Computed values

[r²SCAN] alpha-quartz SiO2 (P3221, trigonal), tin-oxygen pair (Sn_Si–O_i), charge state 0: q_Bader(O) for one atom 1.0 Å from the defect center = -0.63 e, q_Bader(O) for one atom 1.7 Å from the defect center = -0.86 e, q_Bader(O) for one atom 2.3 Å from the defect center = -1.43 e, q_Bader(O) for one atom 2.4 Å from the defect center = -1.42 e, q_Bader(O) for one atom 2.5 Å from the defect center = -1.42 e, q_Bader(Si) for one atom 2.8 Å from the defect center = 3.22 e